Crystal  Symmetry  Case  Theory  Result  measured
Al4 Co8 Fe1 Zr3  Pm-3m  (100) surface plane  r2SCAN  surface formation energy 2.40 J m⁻²  -
Ir1 O2  P-3m1  -  r²SCAN+rVV10  E_f -0.67 eV/atom  Ir1 O2 (P42/mnm): formation enthalpy = -241.5 kJ/mol (298 K)
aragonite CaCO3  -  (001) surface plane  r2SCAN  surface formation energy 0.65 J m⁻²  CaCO3 (R-3c): surface energy = 0.23 J/m² (single crystal, solid-vapour)
B1 Co1 O5 Ru1  P2_1/c  -  r²SCAN+U  ρ 5.38 g/cm3; energy relative to the most stable decomposition products 35 meV atom⁻¹  -
Cr2 F14 Mg2 Na1  C2/m  -  r²SCAN+U  ρ 2.65 g/cm3; energy relative to the most stable decomposition products 38 meV atom⁻¹; Fermi-level density of states 0.46 per eV per atom  -
O1 V1  Cmcm  (023) surface plane  r2SCAN  surface formation energy 1.71 J m⁻²  -
Cr1 Cu1 Fe1 O3  P-1  -  r²SCAN+U  calculated band gap 0.00 eV  -
ZnB2O4  R-3  no spin  r²SCAN+U  calculated minimum direct energy gap 5.76 eV  -
S1 Se7 Zn8  C2  -  HSE06  ρ 5.06 g/cm3; energy relative to the most stable decomposition products 4 meV atom⁻¹  -
P1 Ta4  Cmcm  without spin polarization  r²SCAN+rVV10  ρ 14.98 g/cm3; atomisation energy per atom 7.87 eV/atom; Fermi-level density of states 0.471 per eV per atom  -
Be2 Ni1  I4/mmm  -  r2SCAN  V/N 8.5 A^3/atom  -
Be1 Mn1 Si1  P2_1/m  -  r2SCAN  ρ 4.77 g/cm3; energy relative to the most stable decomposition products 233 meV atom⁻¹; atomisation energy per atom 3.94 eV/atom  -
NaLi3Bi2  P-3m1  -  optB86b-vdW  calculated band gap 0.00 eV  -
Rb2W2O3(O2)4·3H2O  P-1  (101) surface plane  r2SCAN  surface formation energy 0.18 J m⁻²  -
CrWO4  C2/m  -  r²SCANh  E_f -2.36 eV/atom  -
CrGeMoO6  P-421m  -  r²SCAN+U  K0 235 GPa  -